Simulation summary

Cu2MgSiS4 (No. 7) by HSE06 => calculated minimum direct energy gap 3.189 eV [expt.: Cu2MgSiS4 (orthorhombic, Pmn21): band gap 3.2 eV]
Pt3SSe2Te3 (P3m1) by HSEsol+SOC (remark: doubtful) => near-Fermi-level density of states (DOS, window half-width ≈ 0.2 eV) 0.242 states/eV per atom
HgCd3Se2Te2 (Amm2), on the lattice of PbCd3Se2Te2 by r2SCAN => calculated band gap 0.42 eV
Ba3SrHf2Se8 (C2) by r2SCAN => static k value 10.1
CaLiSn (No. 139), constrained to the CaLiBi lattice by WC (remark: doubtful) => near-Fermi-level density of states (DOS, window half-width ≈ 0.2 eV) 0.778 states/eV per atom
InCdVBr6 (No. 149) by r2SCAN => near-Fermi-level density of states (DOS, window half-width ≈ 0.2 eV) 0.458 states/eV per atom, spin polarisation in the vicinity of the Fermi level 58.49 %, maximum site-projected spin moment 2.359 Bohr magnetons
beta-TaNO (No. 14) by B1WC => calculated band gap 3.08 eV [expt.: band gap 2.4 eV (powder, metal-loaded photocatalyst)]
MgSc2Au (No. 123) by r2SCAN => basal-plane ρλ 10.51 10⁻¹⁶ Ω m², ρλ figure of merit for c-axis transport 21.39 10⁻¹⁶ Ω m²
rock-salt HgO by LDA (remark: doubtful: it includes the strain energy of another functional's geometry) => ΔHf -0.39 eV per atom [expt.: HgO (Pnma): formation enthalpy -90.8 kJ/mol (298 K)]
Mg3Zn2O5 (No. 71) by r2SCAN => κl,avg (300 K) 13.62 W/(m·K), mean κ_lat of the monoisotopic crystal at room temperature 13.89 W/(m·K)
NaRa2O6Br (Fm-3m), -1% biaxial strain in the (001) plane by PBEsol => average volume per atom 14.2 Å³ per atom
vacancy-ordered double perovskite Rb2SnCl6 (Fm-3m) by r2SCAN => static k value 6.4
InGaAl2P4 (No. 115) by PBEsol => calculated band gap 1.47 eV
Ga2SeS (No. 160) by r2SCAN+D3(BJ) => average volume per atom 22.9 Å³ per atom
AgPbSeI (No. 160) by AM05 (remark: doubtful: it includes the strain energy of another functional's geometry) => ΔHf -0.35 eV per atom
Zr2TiAu (No. 123), under biaxial strain of +0.8% in the (100) plane by HSE06 => minimum optical phonon frequency ω_min at the Γ point (imaginary modes negative) 88.04 cm-1
ZrNb3C2P2 (No. 156) by PET-MAD-S 1.6 (machine-learned potential) => G_VRH 121.4 GPa, aggregate Young's modulus Y (VRH) 300.7 GPa, elastic constant C11 308.1 GPa, elastic constant C12 111.5 GPa, elastic constant C13 131.8 GPa, elastic constant C33 366.3 GPa
TeS2 (No. 5), at 4 gigapascals by HSE06 => calculated minimum direct energy gap 1.550 eV
Hf3C2P (No. 164) by SevenNet-0 (machine-learned potential) => minimum optical phonon frequency ω_min at the Γ point (imaginary modes negative) 88.55 cm-1
In2Al3P2Sb3 (No. 160) by PET-OMat-S (machine-learned potential) => elastic constant C44 23.75 GPa, ν (Hill average) 0.281, estimated Vickers hardness (empirical correlation) 3.927 GPa, aggregate compressional wave velocity VP 4.465 km/s, polycrystalline transverse sound velocity 2.463 km/s, Debye temperature from elastic constants 267.3 K
GaAl4P5 (I-4), +0.5% biaxial strain in the (110) plane by DD-PBE0 => calculated minimum direct energy gap 2.739 eV
BeZnPb2As4 (No. 121) by r2SCAN => ΔHf -0.12 eV per atom
fluorite-type PbO2 by HSE06 => calculated band gap 0.00 eV [expt.: PbO2 (β, P42/mnm): optical gap 1.7 eV]
BaIn2O4 (No. 141) by EV93 => average electronic part of the relative permittivity 4.017, long-wavelength index of refraction (isotropic average) 2.004, Δn (ne − no) 0.000